DFT results

## Ru at the Σ5 (310)[001] symmetric tilt boundary in body-centred cubic W, taking the place of tungsten atoms, 6.3 solute atoms per square nanometre
PBEsol + Landauer transport results
remark: the same calculation in r2SCAN missed its lab check on pure metals' clean boundaries; the solute changed the boundary's structure; the functionals differ widely on the added resistance; may not be converged
additional specific resistance due to the solute: 0.070 fΩ m²
RA product: 1.10 fΩ m²
average reflection probability R: 51.2 %
area-normalized Landauer conductance: 0.4642 ×10¹⁵ S/m²